DFT results

- short-circuited Cu(111)/Hf$_{0.5}$Zr$_{0.5}$O$_2$(001)/Cu(111) capacitor with a polar Pca2_1 film, 8 cation planes thick, ordered alloy, fcc Cu strained to fit the film, abrupt single-domain model, polarization counted from cubic fluorite, polarized from bottom to top, with one O moved from the film's outermost layer into the electrode at the bottom interface, one per 79 Å², neutral cell: r2SCAN+rVV10 (remark: not checked against measurements; the moved atom left the layer that it was put in) number of electrons that the defect gives the bottom electrode's own atoms (Bader) 0.15, number of electrons that the defect gives the top electrode's own atoms (Bader) -0.04, Bader charge of the moved O -1.23 e, depth of the moved O past the electrode's first metal plane -1.48 Å